Q: What does DFT-LDA give for Ag2BiNi3 [#187] (lattice fixed to that of Ni3In2Bi)?
A: The electronic density of states near the Fermi level (within about 0.2 eV) is 0.808 states/eV per atom.

Q: What does HSE06 hybrid DFT give for FSe2Ta [#74]?
A: The electronic density of states near the Fermi level (within about 0.2 eV) is 0.133 states/eV per atom.